At the DFT-r2SCAN level, Sc₂IrO₆ (P3̄1m) shows a density of 6.23 g/cm³, an energy above competing phases of 142 meV/atom and a cohesive energy of 5.90 eV/atom.
According to DFT-r2SCAN, Na₄WO₅ (C2/c) has a density of 5.01 g/cm³ and a cohesive energy of 4.75 eV/atom.